DFT results

Compound  Functional  Remark  Shortest interfacial Al–Co bond, adsorbate Al to surface Co [Å]  Shortest interfacial Cl–Co bond, adsorbate Cl to surface Co [Å]  Al–C bond length in the adsorbate [Å]  C–H bond length in the adsorbate [Å]  Al–Cl bond length in the adsorbate [Å]
Al(CH<sub>3</sub>)Cl<sub>2</sub>/Co(0001)  rev-vdW-DF2  a bond is so stretched that an adsorbate may be little more than its pieces; some starts fell apart, so it may be short-lived  2.35  2.33  1.95  1.10  2.29